Within PBE+U+D3, orthorhombic CsAuO (Cmcm, no. 63) (remark: doubtful) is found to have a hole effective mass (harmonic mean over directions) of 1.899 m_0.
An atomically thin sheet of WMoSe3Te (-0.75% uniaxial strain in its plane, at right angles to a shortest lattice vector) was studied in GGA-PBEsol, where its hole effective mass (harmonic mean over directions) equals 0.582 m_0, its ΔE vs. the undeformed cell equals 0.655 meV atom⁻¹ and its uniaxial stress as force per unit width (positive for tension) equals -0.850 N/m.
Within GGA-PBEsol, monoclinic SnGe2SiO8 (C2/m, no. 12) (+0.5% biaxial strain in the (001) plane) is found to have a hole effective mass (harmonic mean over directions) of 1.366 m_0, a ΔE vs. the undeformed cell of 0.504 meV atom⁻¹ and a ⟨σ∥⟩ (tension positive) of 1.938 GPa.
Within PBE+D2, chalcopyrite MgSiAs2 is found to have a hole effective mass (harmonic mean over directions) of 0.214 m_0.
Within GLLB-SC, trigonal Pb2CdI6 (P3m1, no. 156) is found to have a hole effective mass (harmonic mean over directions) of 0.849 m_0.
tetragonal ScInAlN3 (I4mm, no. 107) was studied in GGA-PBE, where its hole effective mass (harmonic mean over directions) equals 0.689 m_0.
Within PBE+D3, monoclinic NaLi3C2O6 (C2/m, no. 12) (at 8 GPa) is found to have a hole effective mass (harmonic mean over directions) of 2.002 m_0.
tetragonal TeMoO6 (P4mm, no. 99) was studied in GGA-PBEsol (remark: doubtful), where its hole effective mass (harmonic mean over directions) equals 1.463 m_0.
monoclinic Si5Ge7 (C2, no. 5) was studied in GGA-PBEsol, where its hole effective mass (harmonic mean over directions) equals 0.294 m_0.
Within LDA, orthorhombic AlB5N6 (Amm2, no. 38) (at 3 GPa) (remark: doubtful) is found to have a hole effective mass (harmonic mean over directions) of 1.148 m_0.
Within GGA-PBE, rhombohedral Pb2Zn2SeTe3 (R3m, no. 160) is found to have a hole effective mass (harmonic mean over directions) of 0.560 m_0.
Within GGA-PBEsol, tetragonal CdZnTe2 (P-4m2, no. 115) (-0.8% uniaxial strain along [001]) is found to have a hole effective mass (harmonic mean over directions) of 0.164 m_0, a ΔE vs. the undeformed cell of 0.211 meV atom⁻¹ and a stress along the uniaxial loading direction (positive for tension) of -0.258 GPa.
Within PBEsol+D3, hexagonal In2SeS (P6_3mc, no. 186) is found to have a hole effective mass (harmonic mean over directions) of 0.159 m_0, a Voigt–Reuss–Hill shear modulus of 18.06 GPa, a Young's modulus E in the Hill approximation of 46.60 GPa, an elastic tensor component C11 of 71.72 GPa and an elastic tensor component C12 of 26.78 GPa.
GeF2 (Pnma) (+0.75% biaxial strain in the (001) plane) was studied in PBE+D3(BJ) (remark: doubtful), where its hole effective mass (harmonic mean over directions) equals 6.327 m_0.
tetragonal Pb3HfTi2O9 (P4mm, no. 99) was studied in GGA-PBE, where its hole effective mass (harmonic mean over directions) equals 0.616 m_0, its Voigt–Reuss–Hill shear modulus equals 31.39 GPa, its Young's modulus E in the Hill approximation equals 80.19 GPa, its elastic tensor component C11 equals 184.3 GPa and its elastic tensor component C12 equals 80.80 GPa.
Within GGA-PBE, CaSrHf2O6 (Pmm2) (on the lattice of CaSrTi2O6) (remark: doubtful) is found to have a hole effective mass (harmonic mean over directions) of 2.994 m_0.